Simulation summary

At the MACE-MPA-0 (machine-learned potential) level, RuMoVTi [F-43m] shows a bulk modulus of 235 GPa.

According to optB88-vdW, AuPtIrTi [Pmmm] has a N(E) within ~0.2 eV of E$_{F}$ of 0.407 states/eV per atom and a Fermi velocity averaged over the Fermi surface of 2.841 10⁵ m/s.

According to LAK, SnCaSc$_{2}$O$_{6}$ [R3] (remark: doubtful: it includes the strain energy of another functional's geometry) has an E$_{form}$ of -3.21 eV atom⁻¹.

According to HSE06+D3(BJ), GaAgP$_{2}$Se$_{5}$S [P1] has an average volume per atom of 22.0 Å^3/atom.